Calculated properties

Crystal  Symmetry  Case  Theory  Single-atom (Einstein) wavenumber (stiffest axis, with all other atoms held) [cm-1]  Single-atom (Einstein) wavenumber (middle axis, with all other atoms held) [cm-1]  Single-atom (Einstein) wavenumber (softest axis, with all other atoms held) [cm-1]
4H-SiC  -  B_C-O_i complex, 4H polytype, charge +1, Cs symmetry, atom: the defect's B, with 1 O and 2 Si as neighbours  DFT-r2SCAN  997  910  455
monoclinic HfO2  P21/c  N on O's site next to Sr on Hf's site, charge +3, at a 3-fold site of O, C1 symmetry, atom: the defect's N, with 2 O, 2 Hf and 1 Sr as neighbours  DFT-r2SCAN  1062  930  431